First-principles data

amorphous InGaZnO4 (cooled at 3 K/ps), O atom (bonded to 2 In and 1 Ga; 3.55 Å from the defect) at interstitial H (charge -1; as a hydroxyl; nearest metals Ga at 2.4 Å, Zn at 2.5 Å, Zn at 2.9 Å, Zn at 2.9 Å and Ga at 3.1 Å) by HSE06 on r2SCAN geometries (remark: such values missed their lab check; a learned potential made the glass; metals trap two of the electrons, and in HSE06 such forms are almost never as stable as charge +1) -> NQCC C_Q for ¹⁷O 4.65 MHz